{"compound": "MgCdZn2Te4 (magnesium cadmium zinc telluride)", "space_group": "R3m", "system": "Bi substituting for Te (Bi(Te)) (next to 1 Cd and 3 Zn), 1 in 16", "method": "r²SCAN+rVV10", "remark": "doubtful: the moment doesn't fit the electron count, so bands are partly filled on this k-mesh", "net μ_spin per cell [Bohr magnetons]": 0.557, "maximum local spin moment [Bohr magnetons]": 0.136}
{"compound": "Sc-Ru-Bi compound ScRu2Bi", "system": "(110) surface slab, about 9 Å thick", "method": "HSE06", "vacuum work function [eV]": 3.98}
{"compound": "Ba2LaRhO6", "space_group": "Fm-3m", "method": "MACE-MPA-0 (machine-learned potential)", "remark": "without LO-TO splitting", "top zone-centre optical mode [cm^-1]": 683}
{"compound": "NbSiSe", "space_group": "P4/nmm", "system": "2D sheet, 3 layers", "method": "HISS+SOC", "theoretical E_g [eV]": 0.00}